{"formula": "low-density amorphous InGaZnO4 (5.24 g/cm³)", "case": "In atom (bonded to 6 O; 3.85 Å from the defect) at an O vacancy holding two H (charge +2; as one H on metal and a hydroxyl; the missing O was bonded to 2 Ga and 1 Zn; nearest metals Ga at 1.8 Å, Zn at 2.0 Å, Ga at 2.7 Å, Zn at 3.1 Å and Zn at 3.6 Å)", "xc": "HSE06 on r2SCAN geometries", "remark": "such values missed their lab check, which had only other elements; a learned potential made the glass", "nuclear quadrupole interaction constant C_Q(¹¹⁵In) [MHz]": 229}